With PBE+D3(BJ), we obtain for a sheet of SnO (space group Pmn21) (2 layers) a cleavage energy of 0.4 J m⁻².
With LDA, we obtain for a N-on-O substitution (N_{O}) (next to 4 Sn) in GeO2Sn (space group P4/nmm, tetragonal) (1 in 16) a theoretical width of the largest electronic gap close to E_F of 0.682 eV and a theoretical occupied-unoccupied gap of 0.000 eV.
Calculations on Mg2N4SiSn (space group I-4, tetragonal) with LDA yield a unit cell dimension a of 4.670 Å and a unit-cell parameter c of 8.757 Å.
Calculations on NiAs-type CrSb(10-10) (7.0 Å film) with LDA (remark: doubtful: a reported test of magnetic order or of stability may not show what is said of it) yield a spin polarisation in the vicinity of the Fermi level of 53.14 %.